## SnSiO4 in Cmmm
r²SCAN results
remark: doubtful: it includes the strain energy of another functional's geometry
formation energy: -2.20 eV/atom

## MgHg3Te4 in Pm
PBEsol results
formation energy: -0.30 eV/atom

## Cd6S5Se in P3m1
SevenNet-0 (machine-learned potential) results
formation energy: -0.63 eV/atom

## Ga4SeTe5 in R-3m
r²SCAN+rVV10 results
remark: doubtful: it includes the strain energy of another functional's geometry
formation energy: -0.23 eV/atom